DFT results

[HSE06] Co7Cu5 (#156): net magnetization = 1.11 μB per atom
[PBEsol] Ge2O7Sr3 (#139), -1.5% uniaxial strain along [110]: conduction-band effective mass = 0.35 mₑ
[rVV10] C4H11NO2Te (#31): conduction-band effective mass = 0.86 mₑ
[HSE06] CoNi4Pd4 (#139): net magnetization = 0.77 μB per atom
[HSE06] Cu2S4TiZn (#82): elastic stiffness coefficient c33 = 97.75 GPa, elastic stiffness coefficient c44 = 30.25 GPa, Poisson's ratio (Voigt–Reuss–Hill average) = 0.357, vL (polycrystal) = 5.179 km s⁻¹, shear sound speed (polycrystalline) = 2.440 km s⁻¹, elastic-constant Debye temperature TD = 305.0 K
[LDA] ClHNa2 (#123) (remark: doubtful): conduction-band effective mass = 0.45 mₑ
[PET-OMat-S (machine-learned potential)] FMnO (#92) (remark: not the ground state): average volume per atom = 11.2 Å³ per atom
[PBEsol] Na3NbO8 (I-42m): E_form = -1.38 eV/atom